Relaxed structures from a DFT study of Mg on Si's site at the C core of the basal 30° Shockley partial in SiC (P63mc)

They can include metastable forms and reference structures, such as a clean host or a free molecule. Learned potentials proposed many of the starting structures, and made any amorphous part.

The defect in the dipole's cell (C448MgSi447, charge -1, net moment 1 μB), relaxed in r2SCAN:
896
Lattice="19.1785 -20.1684 -0.681 18.2296 20.1684 0.7312 0 0 12.3107" pbc="T T T"
Si 17.147 0.309 0.035
Si 20.817 -2.2 0.136
C 15.401 -0.335 0.09
Si 11.856 0.261 0.057
C 17.265 -17.958 0.188
Si 20.829 -17.333 0.189
C 20.881 -15.442 0.245
C 20.896 -5.354 0.243
Si 19.105 -4.73 0.231
C 19.053 -2.835 0.161
C 24.432 -2.8 0.187
Si 15.491 -2.221 0.194
Si 26.208 -2.138 0.198
C 15.549 -15.435 0.284
Si 19.111 -14.81 0.257
C 19.137 -12.914 0.289
C 24.495 -12.924 0.312
Si 15.583 -12.289 0.324
Si 20.924 -12.29 0.29
C 15.591 -10.406 0.325
C 20.93 -10.398 0.302
Si 17.368 -9.773 0.302
Si 22.713 -9.763 0.323
C 17.361 -7.881 0.285
C 22.705 -7.86 0.318
Si 15.582 -7.263 0.299
Si 20.918 -7.245 0.284
C 15.563 -5.38 0.272
Si 13.782 -4.759 0.309
Si 24.472 -4.696 0.279
C 13.745 -2.872 0.272
Si 10.244 -2.318 0.329
C 13.804 -12.905 0.364
Si 26.285 -12.3 0.361
C 10.256 -10.393 0.426
C 26.283 -10.394 0.381
Si 12.036 -9.776 0.375
C 12.032 -7.896 0.355
Si 10.252 -7.288 0.415
Si 26.284 -7.211 0.393
C 10.248 -5.419 0.418
C 26.279 -5.298 0.359
Si 28.07 -9.767 0.454
C 28.065 -7.852 0.479
Si 8.477 -4.788 0.489
Si 29.894 -4.699 0.544
C 8.48 -2.914 0.523
Si 8.624 0.237 0.54
C 31.672 -5.349 0.597
C 29.938 -2.801 0.603
Si 4.996 -2.224 0.641
C 3.215 -2.848 0.659
Si 31.752 -2.192 0.689
C 5.067 -0.331 0.735
C 31.878 -0.297 0.835
Si 3.321 0.312 0.767
Si 35.418 0.32 0.834
C 8.703 2.038 0.822
Si 30.141 0.343 0.909
C 3.414 2.202 0.863
Si 7.027 2.773 0.898
C 30.201 2.242 1.025
Si 33.737 2.844 0.959
C 7.083 4.684 0.996
Si 5.306 5.336 0.961
Si 28.479 2.97 1.142
Si 32.015 5.373 1.069
C 10.699 7.238 1.113
C 28.489 4.826 1.163
Si 10.685 5.311 1.152
Si 26.709 5.419 1.242
C 26.708 7.296 1.232
Si 12.472 7.858 1.21
Si 28.486 7.903 1.172
C 12.467 9.761 1.22
Si 24.925 10.397 1.227
C 24.927 12.277 1.221
Si 12.471 12.923 1.25
C 24.999 2.252 1.317
C 12.496 4.679 1.278
C 23.183 4.752 1.325
Si 16.075 5.346 1.338
Si 21.404 5.371 1.347
C 16.053 7.245 1.291
C 21.384 7.263 1.313
Si 17.826 7.873 1.309
Si 23.153 7.895 1.286
C 17.818 9.764 1.295
C 23.149 9.774 1.266
Si 14.248 10.391 1.266
Si 19.595 10.397 1.293
C 14.254 12.293 1.283
C 19.602 12.29 1.298
Si 17.826 12.913 1.308
Si 23.157 12.905 1.267
C 17.851 14.804 1.337
C 23.171 14.786 1.296
Si 16.079 15.437 1.337
Si 21.408 15.429 1.333
Si 25.073 0.352 1.439
C 14.374 2.186 1.422
C 19.712 2.214 1.432
Si 12.544 2.768 1.401
Si 17.922 2.834 1.433
Si 23.224 2.864 1.375
C 17.868 4.724 1.365
C 16.13 17.333 1.397
Si 17.92 17.963 1.413
C 23.343 -0.298 1.529
Si 19.808 0.319 1.539
C 17.998 19.858 1.49
C 18.062 -0.324 1.579
Si 14.454 0.296 1.602
C 19.924 -17.96 1.714
Si 18.162 -17.33 1.735
C 16.395 -2.849 1.734
C 21.73 -2.823 1.697
Si 18.15 -2.211 1.688
Si 23.5 -2.182 1.691
C 12.672 -0.373 1.687
C 18.211 -15.44 1.791
Si 16.444 -14.806 1.822
Si 21.79 -14.816 1.794
C 21.814 -12.916 1.827
Si 18.25 -12.291 1.833
Si 23.605 -12.294 1.849
C 18.258 -10.403 1.839
Si 20.038 -9.769 1.838
C 14.694 -7.883 1.847
C 20.03 -7.872 1.825
Si 18.247 -7.254 1.817
C 18.225 -5.366 1.781
C 23.581 -5.334 1.82
Si 16.441 -4.74 1.793
Si 21.781 -4.718 1.777
C 27.206 -2.72 1.817
Si 12.829 -2.24 1.802
C 16.469 -12.914 1.854
Si 12.923 -12.276 1.913
C 12.927 -10.4 1.906
C 23.607 -10.395 1.869
Si 14.701 -9.773 1.866
Si 25.393 -9.758 1.914
C 25.386 -7.844 1.921
Si 12.912 -7.268 1.882
Si 23.597 -7.23 1.862
C 12.894 -5.384 1.865
Si 11.112 -4.759 1.939
Si 27.19 -4.654 1.905
C 11.066 -2.839 1.943
Si 9.363 -9.777 1.974
C 9.361 -7.902 1.96
Si 7.588 -7.279 2.019
Si 28.964 -7.223 2.035
C 7.596 -5.405 2.04
C 28.974 -5.316 2.052
Si 5.836 -4.753 2.1
Si 7.661 -2.264 2.107
Si 29.05 -2.16 2.144
Si 32.58 -4.723 2.159
C 5.871 -2.863 2.155
C 32.63 -2.825 2.226
Si 2.345 -2.21 2.209
C 7.813 -0.381 2.178
Si 34.429 -2.202 2.264
C 2.414 -0.315 2.285
Si 0.664 0.318 2.31
Si 6.022 0.287 2.265
Si 27.635 0.549 2.348
C 34.518 -0.307 2.362
Si 32.76 0.329 2.4
C 6.11 2.174 2.43
Si 4.337 2.819 2.419
C 29.273 -0.293 2.454
C 32.842 2.219 2.494
Mg 9.843 2.704 2.506
C 4.388 4.714 2.483
Si 31.091 2.86 2.565
C 31.123 4.749 2.614
Si 8.017 5.33 2.561
C 7.986 7.251 2.584
C 27.619 2.368 2.706
C 9.782 4.822 2.655
Si 29.369 5.417 2.694
C 29.375 7.294 2.703
Si 9.791 7.841 2.657
C 9.786 9.759 2.682
Si 11.568 10.393 2.749
Si 25.852 2.917 2.826
C 25.827 4.79 2.799
Si 13.391 5.327 2.815
Si 24.054 5.395 2.847
C 13.375 7.236 2.768
C 24.043 7.28 2.822
Si 15.151 7.864 2.817
Si 20.492 7.882 2.849
Si 25.816 7.902 2.778
C 15.145 9.76 2.81
C 20.485 9.768 2.831
C 25.814 9.775 2.758
Si 16.924 10.393 2.831
Si 22.26 10.4 2.809
C 11.569 12.304 2.774
C 16.931 12.291 2.842
C 22.266 12.287 2.809
Si 15.152 12.916 2.831
Si 20.494 12.913 2.838
C 22.359 2.229 2.933
C 15.195 4.712 2.878
C 20.529 4.735 2.898
Si 18.745 5.358 2.896
C 18.721 7.254 2.855
C 15.177 14.809 2.861
C 20.514 14.799 2.867
Si 18.747 15.434 2.885
C 18.792 17.328 2.941
C 26.055 -0.247 2.992
Si 22.446 0.334 3.049
C 11.816 2.071 2.965
C 17.051 2.204 2.983
Si 15.249 2.818 2.965
Si 20.579 2.846 2.957
C 15.408 -0.337 3.138
C 20.701 -0.313 3.097
Si 17.151 0.309 3.094
C 19.051 -2.835 3.242
Si 20.814 -2.2 3.216
C 17.265 -17.958 3.265
Si 20.83 -17.334 3.265
C 20.882 -15.443 3.323
Si 19.111 -14.81 3.334
C 15.564 -5.379 3.347
C 20.895 -5.354 3.322
Si 19.104 -4.729 3.309
C 13.744 -2.873 3.331
C 24.448 -2.787 3.263
Si 15.491 -2.222 3.26
Si 26.236 -2.118 3.282
Si 11.843 0.262 3.306
C 15.55 -15.435 3.361
C 13.805 -12.905 3.441
C 19.138 -12.914 3.367
C 24.493 -12.92 3.392
Si 15.584 -12.289 3.4
Si 20.924 -12.291 3.367
Si 26.286 -12.3 3.435
C 15.591 -10.406 3.399
C 20.93 -10.398 3.38
Si 17.368 -9.773 3.379
Si 22.713 -9.764 3.402
C 12.033 -7.896 3.433
C 17.362 -7.881 3.361
C 22.704 -7.862 3.396
Si 15.582 -7.262 3.376
Si 20.918 -7.245 3.363
C 26.282 -5.298 3.436
Si 13.783 -4.76 3.383
Si 24.478 -4.69 3.357
C 10.256 -10.392 3.504
C 26.284 -10.394 3.466
Si 12.036 -9.776 3.451
Si 28.07 -9.767 3.53
Si 10.252 -7.289 3.483
Si 26.284 -7.211 3.47
C 10.248 -5.421 3.489
C 28.066 -7.851 3.556
Si 8.477 -4.793 3.579
Si 29.892 -4.7 3.626
C 8.477 -2.922 3.637
Si 10.236 -2.315 3.591
C 31.671 -5.349 3.675
C 3.216 -2.847 3.731
C 29.934 -2.803 3.693
Si 4.997 -2.223 3.711
Si 31.746 -2.188 3.773
C 5.075 -0.33 3.781
Si 8.602 0.242 3.814
Si 3.325 0.311 3.826
C 31.858 -0.293 3.931
Si 35.42 0.32 3.912
C 3.417 2.201 3.939
Si 30.101 0.351 4.004
Si 7.014 2.816 4.009
Si 33.737 2.845 4.036
Si 5.298 5.346 4.039
C 30.203 2.24 4.109
C 7.075 4.704 4.072
Si 32.016 5.373 4.146
C 10.233 -0.509 4.151
C 8.718 2.074 4.244
Si 28.473 2.927 4.229
C 28.485 4.802 4.245
Si 10.694 5.319 4.187
C 10.701 7.242 4.221
C 12.51 4.695 4.347
Si 26.711 5.414 4.32
C 26.709 7.293 4.31
Si 12.474 7.86 4.293
Si 28.486 7.905 4.25
C 12.469 9.763 4.298
C 23.149 9.774 4.343
Si 14.249 10.392 4.342
Si 24.925 10.398 4.304
C 24.928 12.278 4.297
Si 12.471 12.923 4.327
Si 23.157 12.906 4.343
C 24.999 2.261 4.391
Si 12.584 2.789 4.443
Si 23.225 2.865 4.45
C 17.868 4.724 4.444
C 23.182 4.752 4.402
Si 16.075 5.346 4.416
Si 21.404 5.371 4.424
C 16.053 7.245 4.368
C 21.384 7.263 4.39
Si 17.826 7.874 4.387
Si 23.152 7.895 4.363
C 17.818 9.764 4.373
Si 19.595 10.397 4.371
C 14.254 12.294 4.361
C 19.602 12.29 4.376
Si 17.826 12.914 4.386
C 17.851 14.804 4.415
C 23.172 14.788 4.369
Si 16.08 15.437 4.415
Si 21.408 15.429 4.408
Si 25.113 0.369 4.499
C 14.408 2.193 4.534
C 19.711 2.214 4.512
Si 17.921 2.833 4.514
C 16.13 17.333 4.475
Si 17.92 17.963 4.491
C 23.364 -0.289 4.589
Si 19.799 0.319 4.619
C 17.999 19.858 4.569
C 18.045 -0.322 4.661
Si 14.548 0.299 4.677
C 19.926 -17.961 4.791
Si 18.163 -17.331 4.813
C 16.384 -2.845 4.813
C 21.734 -2.82 4.772
Si 18.143 -2.21 4.767
Si 23.505 -2.174 4.763
C 12.866 -0.387 4.768
C 18.211 -15.441 4.869
Si 16.444 -14.806 4.9
Si 21.786 -14.811 4.873
C 16.468 -12.913 4.931
C 21.813 -12.913 4.906
Si 18.25 -12.291 4.911
Si 23.604 -12.294 4.928
C 18.258 -10.403 4.917
C 23.607 -10.395 4.948
Si 14.706 -9.778 4.944
Si 20.037 -9.769 4.916
C 14.705 -7.896 4.924
C 20.028 -7.873 4.903
Si 18.245 -7.253 4.895
Si 23.597 -7.23 4.938
C 12.928 -5.423 4.944
C 18.222 -5.366 4.859
C 23.582 -5.334 4.895
Si 16.436 -4.738 4.872
Si 21.783 -4.717 4.853
C 27.197 -2.731 4.898
Si 12.881 -2.265 4.886
Si 12.923 -12.276 4.99
C 12.928 -10.399 4.983
Si 25.393 -9.757 4.994
C 9.364 -7.894 5.038
C 25.386 -7.844 5
Si 12.93 -7.288 4.96
Si 11.154 -4.839 5.015
Si 27.188 -4.658 4.983
C 11.171 -3.013 5.017
Si 9.365 -9.773 5.052
Si 7.587 -7.28 5.098
Si 28.963 -7.225 5.114
C 7.589 -5.409 5.12
C 28.972 -5.32 5.131
Si 5.827 -4.76 5.178
Si 32.581 -4.724 5.236
C 5.841 -2.875 5.234
Si 7.603 -2.26 5.189
Si 29.021 -2.148 5.223
C 32.635 -2.828 5.302
Si 2.352 -2.21 5.287
Si 34.431 -2.202 5.34
C 7.611 -0.369 5.286
C 2.432 -0.315 5.361
C 34.524 -0.307 5.437
Si 0.671 0.316 5.387
Si 5.926 0.303 5.354
C 29.16 -0.262 5.515
Si 32.771 0.33 5.469
C 6.08 2.188 5.52
Si 4.319 2.833 5.502
C 32.845 2.22 5.571
Si 31.094 2.863 5.639
C 4.381 4.722 5.561
Si 8.006 5.31 5.631
Si 9.825 2.752 5.681
C 9.802 4.661 5.707
C 31.125 4.751 5.69
C 8.009 7.227 5.66
Si 9.797 7.857 5.735
C 27.591 2.372 5.779
Si 29.37 5.42 5.763
C 13.379 7.234 5.849
C 29.376 7.295 5.777
C 9.784 9.765 5.763
C 25.815 9.777 5.835
Si 11.569 10.394 5.827
C 10.247 -0.517 5.894
Si 25.837 2.928 5.901
C 25.821 4.797 5.879
Si 13.394 5.327 5.888
Si 24.05 5.399 5.925
C 18.722 7.254 5.933
C 24.042 7.283 5.9
Si 15.154 7.865 5.896
Si 20.493 7.883 5.927
Si 25.817 7.903 5.854
C 15.145 9.76 5.888
C 20.486 9.769 5.909
Si 16.924 10.393 5.909
Si 22.261 10.401 5.887
C 11.569 12.304 5.852
C 16.931 12.29 5.92
C 22.267 12.289 5.886
Si 15.152 12.914 5.909
Si 20.494 12.913 5.915
C 15.178 14.807 5.939
C 20.516 14.8 5.944
C 25.947 -0.285 6.048
C 11.656 2.152 5.973
C 22.363 2.229 6.011
Si 20.581 2.846 6.035
C 15.197 4.716 5.963
C 20.53 4.734 5.976
Si 18.746 5.359 5.974
Si 18.748 15.435 5.963
C 18.795 17.329 6.019
Si 22.458 0.334 6.117
Si 27.589 0.553 6.142
C 17.057 2.205 6.074
Si 15.26 2.824 6.052
C 20.71 -0.312 6.17
Si 11.875 0.262 6.203
Si 17.152 0.311 6.196
C 17.263 -17.958 6.342
Si 20.827 -17.333 6.345
C 19.053 -2.835 6.317
C 24.432 -2.8 6.342
Si 20.817 -2.2 6.291
C 15.406 -0.334 6.255
C 15.549 -15.435 6.439
C 20.881 -15.443 6.401
Si 19.11 -14.81 6.413
C 19.137 -12.914 6.445
Si 20.924 -12.291 6.446
C 17.361 -7.881 6.44
Si 20.918 -7.245 6.44
C 15.563 -5.379 6.428
C 20.896 -5.354 6.399
Si 19.105 -4.729 6.386
Si 24.472 -4.696 6.435
C 13.747 -2.871 6.435
Si 15.494 -2.22 6.354
Si 26.208 -2.138 6.353
C 13.804 -12.905 6.519
C 24.5 -12.927 6.468
Si 15.583 -12.289 6.479
C 15.591 -10.405 6.48
C 20.93 -10.398 6.458
C 26.286 -10.402 6.541
Si 12.036 -9.776 6.53
Si 17.368 -9.773 6.457
Si 22.713 -9.763 6.479
C 12.033 -7.896 6.511
C 22.704 -7.861 6.474
Si 15.582 -7.262 6.454
Si 26.283 -7.21 6.549
C 26.279 -5.298 6.515
Si 13.783 -4.759 6.468
Si 10.252 -2.318 6.486
C 10.256 -10.393 6.582
Si 28.069 -9.766 6.61
C 28.064 -7.852 6.635
Si 10.252 -7.288 6.571
C 10.249 -5.418 6.574
Si 8.479 -4.788 6.646
Si 29.894 -4.699 6.699
C 8.487 -2.912 6.682
Si 8.669 0.25 6.73
C 31.672 -5.35 6.752
C 3.216 -2.848 6.814
C 29.938 -2.801 6.759
Si 4.996 -2.224 6.796
Si 31.752 -2.192 6.844
C 5.068 -0.331 6.89
Si 3.32 0.311 6.922
C 31.878 -0.297 6.99
Si 35.417 0.32 6.989
C 3.413 2.2 7.02
Si 30.141 0.344 7.065
C 8.849 2.114 7.135
Si 7.049 2.787 7.081
Si 33.736 2.844 7.114
C 7.088 4.685 7.147
Si 5.302 5.336 7.116
C 30.201 2.242 7.18
Si 32.015 5.373 7.224
Si 7.113 7.859 7.194
Si 28.479 2.97 7.297
C 28.489 4.826 7.319
Si 10.699 5.298 7.281
C 10.691 7.216 7.286
Si 28.486 7.903 7.328
C 12.501 4.685 7.426
Si 26.709 5.419 7.397
C 16.055 7.248 7.448
C 26.707 7.296 7.388
Si 12.473 7.852 7.368
Si 23.153 7.895 7.441
C 12.464 9.756 7.376
C 23.149 9.774 7.421
Si 14.247 10.389 7.42
Si 19.595 10.397 7.449
Si 24.925 10.397 7.382
C 14.252 12.292 7.439
C 24.927 12.277 7.375
Si 12.471 12.923 7.405
Si 23.157 12.906 7.422
C 25 2.252 7.472
Si 12.531 2.785 7.523
Si 23.225 2.864 7.53
C 17.87 4.726 7.523
C 23.183 4.752 7.48
Si 16.078 5.35 7.494
Si 21.404 5.371 7.502
C 21.384 7.263 7.468
Si 17.828 7.875 7.465
C 17.818 9.765 7.45
C 19.602 12.291 7.454
Si 17.826 12.913 7.463
C 17.85 14.803 7.492
C 23.172 14.788 7.451
Si 16.079 15.437 7.493
Si 21.408 15.429 7.488
Si 25.074 0.352 7.594
C 14.351 2.189 7.592
C 19.715 2.215 7.592
Si 17.927 2.836 7.595
C 16.129 17.333 7.553
Si 17.919 17.962 7.568
C 17.996 19.858 7.644
C 18.065 -0.324 7.738
C 23.344 -0.298 7.684
Si 19.81 0.32 7.696
Si 18.151 -2.211 7.845
Si 23.501 -2.182 7.846
Si 14.455 0.298 7.763
C 19.919 -17.96 7.867
Si 18.16 -17.33 7.889
C 18.21 -15.44 7.946
Si 21.79 -14.817 7.949
C 18.226 -5.367 7.937
Si 16.441 -4.741 7.949
Si 21.782 -4.719 7.932
C 16.397 -2.849 7.891
C 21.731 -2.823 7.852
C 12.666 -0.355 7.855
Si 16.443 -14.806 7.977
C 16.468 -12.914 8.009
C 21.816 -12.917 7.982
Si 18.25 -12.291 7.989
Si 23.606 -12.296 8.005
C 18.258 -10.403 7.995
C 23.607 -10.396 8.024
Si 14.701 -9.773 8.022
Si 20.038 -9.769 7.993
C 14.694 -7.884 8.002
C 20.029 -7.873 7.98
Si 12.912 -7.268 8.038
Si 18.247 -7.254 7.972
Si 23.597 -7.231 8.017
C 12.894 -5.384 8.022
C 23.581 -5.334 7.976
C 27.206 -2.72 7.972
Si 12.829 -2.235 7.963
Si 12.922 -12.277 8.069
C 12.927 -10.4 8.061
Si 9.363 -9.777 8.129
Si 25.393 -9.761 8.07
C 9.361 -7.903 8.115
C 25.386 -7.847 8.076
Si 11.113 -4.76 8.096
Si 27.19 -4.654 8.06
C 11.068 -2.837 8.101
Si 7.588 -7.279 8.174
Si 28.964 -7.223 8.191
C 7.596 -5.406 8.194
C 28.975 -5.316 8.207
Si 5.837 -4.753 8.255
Si 32.58 -4.723 8.315
C 5.873 -2.861 8.31
Si 7.664 -2.262 8.261
Si 29.051 -2.16 8.299
C 7.821 -0.373 8.331
C 32.63 -2.825 8.382
Si 2.344 -2.211 8.364
Si 34.429 -2.202 8.419
C 2.41 -0.316 8.437
Si 6.021 0.284 8.419
C 34.517 -0.307 8.517
Si 0.661 0.318 8.464
Si 27.635 0.549 8.503
C 29.273 -0.293 8.609
Si 32.76 0.329 8.555
C 6.115 2.171 8.582
C 32.842 2.219 8.649
Si 4.336 2.817 8.574
C 4.39 4.712 8.638
Si 31.09 2.86 8.72
Si 8 5.305 8.715
C 8.006 7.221 8.74
Si 9.783 2.728 8.764
C 9.792 4.646 8.784
C 31.123 4.749 8.769
Si 29.369 5.417 8.85
Si 9.793 7.847 8.813
C 9.785 9.757 8.838
C 27.62 2.368 8.861
C 13.376 7.231 8.924
C 29.375 7.294 8.859
Si 25.817 7.902 8.933
C 25.814 9.774 8.913
Si 11.567 10.391 8.905
C 11.568 12.301 8.93
Si 25.852 2.917 8.982
C 15.193 4.713 9.034
C 25.827 4.79 8.955
Si 13.393 5.326 8.968
Si 24.054 5.396 9.003
C 18.723 7.255 9.011
C 24.043 7.28 8.978
Si 15.153 7.864 8.973
Si 20.493 7.883 9.005
C 15.143 9.759 8.966
C 20.486 9.769 8.986
Si 16.924 10.392 8.987
Si 22.261 10.4 8.965
C 16.931 12.29 8.998
C 22.266 12.287 8.964
Si 15.151 12.914 8.987
Si 20.494 12.913 8.993
C 15.176 14.807 9.017
C 20.514 14.799 9.021
Si 18.747 15.434 9.04
C 26.055 -0.247 9.147
C 11.61 2.135 9.065
C 17.043 2.205 9.14
C 22.361 2.229 9.089
Si 15.239 2.822 9.12
Si 20.582 2.847 9.114
C 20.53 4.735 9.054
Si 18.746 5.36 9.053
C 18.791 17.328 9.096
Si 22.448 0.334 9.205
C 15.406 -0.336 9.295
C 20.703 -0.313 9.253
Si 17.151 0.309 9.251
C 17.264 -17.958 9.42
Si 20.825 -17.334 9.416
C 19.053 -2.836 9.397
C 24.448 -2.787 9.418
Si 15.492 -2.223 9.417
Si 20.815 -2.2 9.371
Si 26.236 -2.118 9.437
C 15.549 -15.435 9.516
C 20.881 -15.442 9.477
Si 19.11 -14.81 9.49
C 19.137 -12.914 9.522
C 24.497 -12.924 9.546
Si 20.924 -12.291 9.522
C 20.93 -10.399 9.535
Si 17.368 -9.773 9.534
C 17.361 -7.881 9.516
Si 15.582 -7.263 9.531
Si 20.917 -7.245 9.518
C 15.563 -5.379 9.502
C 20.896 -5.355 9.478
Si 13.782 -4.759 9.539
Si 19.104 -4.73 9.465
Si 24.478 -4.69 9.512
C 13.743 -2.87 9.489
Si 11.791 0.254 9.455
C 13.804 -12.905 9.596
Si 15.583 -12.289 9.555
C 15.591 -10.406 9.554
C 26.285 -10.402 9.618
Si 12.036 -9.777 9.606
Si 22.713 -9.764 9.557
C 12.032 -7.897 9.588
C 22.704 -7.862 9.551
Si 10.252 -7.29 9.639
Si 26.284 -7.21 9.624
C 10.247 -5.422 9.643
C 26.282 -5.298 9.59
C 10.255 -10.392 9.66
Si 28.069 -9.766 9.686
C 28.065 -7.852 9.71
Si 8.475 -4.796 9.733
Si 10.227 -2.32 9.747
C 31.671 -5.35 9.83
Si 29.892 -4.7 9.782
C 8.473 -2.928 9.788
C 29.934 -2.803 9.849
C 3.214 -2.848 9.885
Si 4.994 -2.225 9.865
Si 31.747 -2.188 9.929
C 5.067 -0.332 9.929
Si 3.319 0.311 9.977
Si 8.586 0.256 9.976
C 31.858 -0.293 10.086
Si 35.419 0.32 10.067
C 3.407 2.2 10.086
Si 30.101 0.351 10.16
C 8.8 2.131 10.197
Si 7.025 2.797 10.164
Si 33.736 2.845 10.191
C 7.078 4.693 10.228
Si 5.298 5.34 10.196
C 10.214 -0.512 10.306
C 30.203 2.24 10.264
Si 32.016 5.373 10.301
Si 7.112 7.858 10.276
Si 28.474 2.927 10.384
C 28.485 4.802 10.4
Si 10.694 5.29 10.367
C 10.689 7.211 10.359
Si 12.471 7.848 10.447
Si 28.486 7.905 10.406
C 25 2.261 10.547
C 12.501 4.686 10.5
Si 26.711 5.414 10.475
C 16.053 7.245 10.524
C 21.384 7.264 10.546
C 26.708 7.293 10.465
Si 17.827 7.874 10.543
Si 23.153 7.895 10.519
C 12.463 9.753 10.454
C 17.817 9.764 10.528
C 23.149 9.774 10.498
Si 14.246 10.387 10.499
Si 19.595 10.397 10.527
Si 24.925 10.398 10.459
C 14.252 12.291 10.516
C 19.602 12.29 10.532
C 24.928 12.278 10.452
Si 12.47 12.922 10.483
Si 17.826 12.913 10.541
Si 23.157 12.906 10.497
C 23.171 14.787 10.523
Si 12.527 2.793 10.608
Si 23.226 2.865 10.605
C 17.867 4.724 10.599
C 23.183 4.753 10.557
Si 16.074 5.347 10.571
Si 21.405 5.372 10.58
C 17.851 14.803 10.571
Si 16.08 15.437 10.57
Si 21.407 15.429 10.563
C 16.13 17.333 10.63
Si 17.92 17.962 10.646
C 23.365 -0.29 10.745
Si 25.113 0.369 10.655
C 14.357 2.189 10.663
C 19.71 2.214 10.666
Si 17.921 2.834 10.667
C 17.998 19.857 10.724
C 18.046 -0.323 10.815
Si 14.534 0.296 10.826
Si 19.799 0.318 10.773
C 19.926 -17.961 10.946
C 21.735 -2.821 10.928
Si 18.144 -2.211 10.922
Si 23.506 -2.174 10.919
C 12.843 -0.368 10.912
Si 18.163 -17.331 10.968
C 18.211 -15.44 11.024
Si 21.786 -14.811 11.028
C 18.222 -5.366 11.015
C 23.582 -5.334 11.05
Si 16.436 -4.739 11.027
Si 21.784 -4.717 11.008
C 16.385 -2.846 10.968
Si 12.872 -2.261 11.037
Si 16.444 -14.806 11.055
C 16.468 -12.913 11.087
C 21.812 -12.913 11.06
Si 12.923 -12.276 11.146
Si 18.25 -12.291 11.066
Si 23.604 -12.295 11.083
C 12.927 -10.399 11.139
C 18.257 -10.403 11.072
C 23.607 -10.395 11.102
Si 14.706 -9.779 11.099
Si 20.037 -9.769 11.071
Si 25.393 -9.757 11.146
C 14.705 -7.897 11.08
C 20.028 -7.873 11.058
Si 12.929 -7.289 11.115
Si 18.245 -7.254 11.05
Si 23.597 -7.23 11.093
C 12.927 -5.424 11.098
Si 27.188 -4.658 11.138
C 27.197 -2.731 11.053
Si 9.364 -9.773 11.207
C 9.364 -7.895 11.194
C 25.386 -7.844 11.152
Si 11.153 -4.84 11.17
C 11.166 -3.014 11.17
Si 7.587 -7.281 11.253
Si 28.963 -7.225 11.269
C 7.587 -5.411 11.275
C 28.972 -5.32 11.285
Si 5.824 -4.762 11.333
Si 7.593 -2.264 11.335
Si 32.581 -4.724 11.391
C 5.834 -2.881 11.388
Si 2.352 -2.21 11.442
Si 29.021 -2.148 11.378
C 7.59 -0.39 11.41
C 32.635 -2.828 11.457
Si 34.432 -2.202 11.496
C 2.431 -0.315 11.516
Si 0.671 0.317 11.542
Si 5.917 0.3 11.502
C 34.524 -0.307 11.592
Si 32.772 0.33 11.624
C 6.056 2.186 11.645
Si 4.313 2.83 11.645
C 29.16 -0.262 11.67
C 32.846 2.22 11.726
C 4.379 4.721 11.716
Si 9.76 2.722 11.834
Si 31.095 2.862 11.795
C 31.125 4.75 11.846
Si 8 5.305 11.798
C 8.006 7.225 11.82
C 27.591 2.372 11.934
C 9.789 4.647 11.869
Si 29.37 5.42 11.919
C 29.376 7.295 11.933
Si 9.794 7.854 11.889
C 9.784 9.763 11.912
C 10.23 -0.523 12.043
C 25.822 4.797 12.034
C 13.376 7.227 12.002
Si 25.817 7.903 12.01
C 15.143 9.758 12.044
C 25.815 9.776 11.99
Si 11.567 10.393 11.983
Si 22.261 10.4 12.042
C 11.568 12.302 12.007
C 22.267 12.289 12.042
C 11.625 2.15 12.142
Si 25.837 2.928 12.057
C 15.192 4.711 12.113
C 20.53 4.734 12.13
Si 13.387 5.319 12.055
Si 18.746 5.359 12.129
Si 24.051 5.399 12.08
C 18.722 7.254 12.088
C 24.042 7.283 12.056
Si 15.152 7.861 12.051
Si 20.493 7.883 12.082
C 20.486 9.769 12.064
Si 16.923 10.392 12.064
C 16.931 12.29 12.075
Si 15.152 12.914 12.064
Si 20.494 12.913 12.07
C 15.178 14.807 12.094
C 20.516 14.8 12.099
Si 18.748 15.435 12.118
C 25.948 -0.285 12.203
C 17.048 2.204 12.215
C 22.363 2.229 12.165
Si 15.246 2.82 12.194
Si 20.581 2.845 12.189
C 18.795 17.329 12.174
C 20.71 -0.313 12.325
Si 22.458 0.334 12.272
Si 27.589 0.553 12.297
